{"formula": "monoclinic ordered SbTeI0.75Cl0.25", "sg": "Cm", "xc": "r2SCAN+D3(BJ)", "mean distance from the Te site to its 3 nearest neighbours [Å]": 2.976}